Compound	Case	Method	Remark	log10 of the rate constant of the forward reaction in s⁻¹ at 200 °C	log10 of the rate constant of the forward reaction in s⁻¹ at 300 °C	log10 of the rate constant of the forward reaction in s⁻¹ at 400 °C
the reaction Si2H6* → SiH3SiH2* + H* on Si-terminated PtSi(011) (axes b < a < c) precovered with 15.8 Si per nm²	1.58 nm² cell	harmonic transition-state theory on RPBE//rev-vdW-DF2	the search may have missed a lower arrangement of the layer; the reactant is unbound in this method, so this means little	4.8	5.9	6.7